Calculated properties

We ran optB88-vdW//rev-vdW-DF2 on cubic cobalt disilicide (111) (#225) (outer planes as cut: Si/Si/Co/Si at depths of 0.0/1.5/2.3/3.1 Å) (remark: not checked against measurements) and found that its work function is 5.6 eV. In the lab, CoSi2 (Fm-3m) shows a work function of 4.4 eV (approximate mid-value of reported values).